{"compound": "rhombohedral ordered Mg0.5Hg0.5Te", "space_group": "R3m, No. 160", "method": "HSE06", "volume [Å³ per atom]": 34.5}